Computed values

[DFT-r2SCAN] Ca2Mg2In2N [I41/amd]: bulk modulus = 56 GPa
[DFT-r2SCAN] tetragonal RhSc2Ge2 [P4/mbm, No. 127]: bulk modulus = 128 GPa
[DFT-r2SCAN] cubic MgN2O6 [Pa-3, No. 205]: bulk modulus = 42 GPa
[DFT-r2SCAN] tetragonal RuAgO4 [I41/a, No. 88]: bulk modulus = 57 GPa
[r2SCAN+rVV10] rhombohedral IrLa2Te [R3m, No. 160]: bulk modulus = 68 GPa
[DFT-r2SCAN] PtGa8O8 [Fm-3m]: bulk modulus = 171 GPa
[DFT-r2SCAN] tetragonal Rh4NiCo3 [I4/mmm, No. 139]: bulk modulus = 221 GPa
[DFT-r2SCAN] rhombohedral TaScN2 [R3m, No. 160]: bulk modulus = 283 GPa